Sc3Pd2PtGa3 [P-62m] | r2SCAN meta-GGA | Pt-site V_zz 20.0 ×10²¹ V/m² | asymmetry parameter η of the Pt EFG tensor 0.00
Ag2GeHgSe2Te2 [Fmm2, no. 42] | r2SCAN+rVV10 | Ge-site V_zz -0.32 ×10²¹ V/m² | asymmetry parameter η of the Ge EFG tensor 0.66 | abs(C_Q) for Ge 1.49 MHz | Ge NQR frequency ν_NQR (highest line) 0.240 MHz
Al5Fe4Pt [P4/mmm, no. 123] | r2SCAN meta-GGA | Pt-site V_zz -9.07 ×10²¹ V/m² | asymmetry parameter η of the Pt EFG tensor 0.00
AuCaSrZn [Amm2, no. 38] | r2SCAN meta-GGA | Au-site V_zz 22.6 ×10²¹ V/m² | asymmetry parameter η of the Au EFG tensor 0.05 | abs(C_Q) for Au 299 MHz | Au NQR frequency ν_NQR (highest line) 149 MHz